compound	case	functional	remark	e²qQ/h of ²⁷Al [MHz]	spin-up minus spin-down electron count in the atom's Voronoi cell [electrons]
sapphire (Al2O3)	(Mg_Al–Ca_Al) defect complex, charge -1, spin 1/2, about C1 symmetry, nucleus: Al with 6 O at 1.85 to 1.98 Å, 2.8 Å from the atom with the most spin	PBEsol on HSE06 geometries	-	-2.33	-0.003
w-AlN	(H_i–Zn_Al) defect complex, charge -1, spin 1/2, about Cs symmetry, nucleus: Al with 4 N at 1.84 to 1.91 Å, 3.9 Å from the atom with the most spin, mean of 2 alike	DD-PBE0 on HSE06 geometries	this charge is never the stable one	-3.95	0.014